With ωB97M-V/SMD//B3LYP-D4 with no outer waters, we obtain for aqueous [Nb(SO4)(OH)3(H2O)2] (distorted octahedral, singlet, ligand bound by 1 sulfuryl O; ligand, in any protonation state: sulfate) an intrinsic atomic orbital charge on Nb of 1.93 e, an intrinsic atomic orbital charge on the SO4 ligand of -1.36 e, a mean intrinsic atomic orbital charge per water ligand of 0.14 e, a mean intrinsic atomic orbital charge per hydroxide ligand of -0.28 e and an intrinsic atomic orbital charge on the most positive H of 0.441 e.
With ωB97M-V/SMD//B3LYP-D4 with no outer waters, we obtain for [Nb(O2)3(H2O)]- (solvent: water) (roughly capped octahedral, singlet, ligand bound by 6 O; ligand, in any protonation state: peroxide) an intrinsic atomic orbital charge on Nb of 1.80 e, a mean intrinsic atomic orbital charge per O2 ligand of -1.00 e, an intrinsic atomic orbital charge on the water ligand of 0.20 e and an intrinsic atomic orbital charge on the most positive H of 0.448 e.
With ωB97M-V/SMD//B3LYP-D4 with no outer waters, we obtain for [Nb(O2)2(OH)(H2O)3] in aqueous solution (distorted dodecahedral, singlet, ligand bound by 4 O; ligand, in any protonation state: peroxide) an intrinsic atomic orbital charge on Nb of 1.79 e, a mean intrinsic atomic orbital charge per O2 ligand of -0.96 e, a mean intrinsic atomic orbital charge per water ligand of 0.19 e, an intrinsic atomic orbital charge on the hydroxide ligand of -0.45 e and an intrinsic atomic orbital charge on the most positive H of 0.444 e.
Calculations on [NbO(O2)2(H2O)2]- (solvent: water) (roughly pentagonal bipyramidal, singlet, ligand bound by 4 O; ligand, in any protonation state: peroxide) with ωB97M-V/SMD//B3LYP-D4 with no outer waters yield an intrinsic atomic orbital charge on Nb of 1.68 e, a mean intrinsic atomic orbital charge per O2 ligand of -1.09 e, a mean intrinsic atomic orbital charge per water ligand of 0.14 e, an intrinsic atomic orbital charge on the oxo ligand of -0.79 e and an intrinsic atomic orbital charge on the most positive H of 0.447 e.
With ωB97M-V/SMD//B3LYP-D4 with no outer waters, we obtain for aqueous [NbO(C2H3O2)(OH)3(H2O)]⁻ (distorted octahedral, singlet, ligand bound by 1 carboxyl O; ligand, in any protonation state: acetate) an intrinsic atomic orbital charge on Nb of 1.79 e, an intrinsic atomic orbital charge on the acetate ligand of -0.62 e, an intrinsic atomic orbital charge on the oxo ligand of -0.74 e, a mean intrinsic atomic orbital charge per hydroxide ligand of -0.48 e, an intrinsic atomic orbital charge on the water ligand of 0.01 e and an intrinsic atomic orbital charge on the most positive H of 0.413 e.